When the etch step (*O)SiF3 + H(g) → *O• + SiHF3(g) (H• breaking the last Si-O back bond, from the Si side; once the site has reacted with 1 HF) on α-quartz SiO2(0001) with 9.7 geminal silanols per nm² (1.44 nm² cell) is calculated with r2SCAN+rVV10, the highest occupied energy level of the slab relative to vacuum after the reaction step and removal of any gaseous product is -8.11 eV, the bottom of the slab's unoccupied states relative to vacuum at the end of the step, with any evolved gas removed is -6.50 eV and the Δμ⊥ per cell (outward positive, post-step minus pre-step surface, any gas product gone) is 0.06 e Å.
We ran r2SCAN+rVV10 on the etch step (*Si)SiF3 + HCl(g) → *SiH + SiClF3(g) (HCl breaking the last Si-Si back bond; once the site has reacted with 2 HF) on Si(110), with one H on each top Si atom (1.25 nm² cell) (remark: its k-points omit Γ, so the gap may be too wide; may include the relief of strain in an etched pit) and found that its highest occupied energy level of the slab relative to vacuum after the reaction step and removal of any gaseous product is -5.35 eV and its bottom of the slab's unoccupied states relative to vacuum at the end of the step, with any evolved gas removed is -3.23 eV.
When the etch step (*N)2(*NH)SiF + HF(g) + H2O(g) → (*N)2SiF2···*NH2 + H2O(g) (HF adding across the Si-N back bond (to *NH), with H2O as the proton's relay; biaxially strained by -4%) on β-Si3N4(0001) with 6.0 NH2 and 6.0 NH per nm² (1.38 nm² cell) is calculated with r2SCAN+rVV10 (remark: other bonds change too), the highest occupied energy level of the slab relative to vacuum after the reaction step and removal of any gaseous product is -4.40 eV, the bottom of the slab's unoccupied states relative to vacuum at the end of the step, with any evolved gas removed is -0.68 eV and the Δμ⊥ per cell (outward positive, post-step minus pre-step surface, any gas product gone) is -0.08 e Å.
We ran r2SCAN+rVV10 on a neutral Mg atom on Al's site in clean AlN(11-20) surface (simulation box cross-sectional area: 1.07 nm2) (remark: its k-points omit Γ, so the gap may be too wide) and found that its highest occupied level of the slab (with Mg in the fourth atomic layer, relative to vacuum) is -5.71 eV and its lowest unoccupied level of the slab (with Mg in the fourth atomic layer, relative to vacuum) is -5.60 eV.
When the etch step (*C)2(*CH)CH + NF2(g) → (*C)2(*CH)C• + NHF2(g) (NF2• taking H) on diamond(100)-(2×1), with one H on each dimer atom (1.01 nm² cell) is calculated with r2SCAN+rVV10 (remark: its k-points omit Γ, so the gap may be too wide), the vacuum-referenced highest occupied eigenvalue of the slab prior to the step is -4.66 eV, the energy of the lowest unoccupied state of the initial slab, referenced to vacuum is -0.30 eV and the highest occupied energy level of the slab relative to vacuum after the reaction step and removal of any gaseous product is -4.33 eV.
When the reaction N-AlMeCl* + NH2 → N-AlMe(NH2)* + Cl (ligand's substitution by a radical; following N-H* + AlMe2Cl → N-AlMeCl* + CH4; the grafted Al is bonded to one N and one NH2 of the surface) on AlN (10-10) facet with one Al–NH2 bond per top Al and one N–H bond per top N (simulation box cross-sectional area: 0.93 nm2) is calculated with r2SCAN+rVV10, the position of the slab's highest filled level on the vacuum scale prior to the reaction step is -5.77 eV, the E_LUMO of the slab vs. vacuum (before the step) is -1.59 eV and the change in outward dipole moment per cell from the initial surface to the transition state is 0.25 e Å.
We ran r2SCAN+rVV10 on the etch step (*C)3Si• + CF4(g) → (*C)3SiF + CF3(g) (the dangling bond taking F from CF4) on H-covered 4H-SiC(0001) with one adatom bound to each topmost Si (simulation box with 0.98 nm² in-plane area) (remark: on the hexagonally stacked one of this polytype's two terraces) and found that its highest occupied energy level of the slab relative to vacuum after the reaction step and removal of any gaseous product is -6.31 eV, its bottom of the slab's unoccupied states relative to vacuum at the end of the step, with any evolved gas removed is -3.49 eV and its Δμ⊥ per cell (outward positive, post-step minus pre-step surface, any gas product gone) is -0.10 e Å.
We ran r2SCAN+rVV10 on the etch step SF4(g) → F (on 2 Ga) + SF3 (on 1 O) (SF4 breaking its S-F bond) on pristine (010) facet of β-phase Ga2O3 (simulation box with 1.37 nm² in-plane area) (remark: the surface is metastable, as it has a lower form) and found that its vacuum-referenced highest occupied eigenvalue of the slab prior to the step is -6.44 eV, its energy of the lowest unoccupied state of the initial slab, referenced to vacuum is -4.57 eV and its change in surface-normal dipole per cell with products adsorbed vs. the pre-reaction surface (outward positive) is -0.04 e Å.